Computed values

At the r2SCAN meta-GGA level, RhAl (CsCl prototype), Σ3 (111)[1-10] symmetric tilt grain boundary, Al on Rh site (substituting on the most open Rh site, one antisite atom per 0.61 nm²) (remark: not checked against measurements) shows a segregation energy E_seg (zero: solute substituting in bulk RhAl, negative: bound) of -0.78 eV. At the r2SCAN meta-GGA level, RhAl(110)/SiO2(0001) coincidence interface (α-quartz, O-terminated), Cl on Al site (substituting on the most open Al site, one solute atom per 1.25 nm², matched at 10:6 surface cells, rotated by 0°, SiO2 strained by 0.9% and -1.1%) (remark: not checked against measurements; an idealized interface, with no sites tried inside the SiO2; the partner has distorted; a lower structure may exist; a lower, rearranged form isn't counted; the solute relaxes over 1 Å off that site) shows a segregation energy E_seg (zero: solute substituting in bulk RhAl, negative: bound) of -2.91 eV.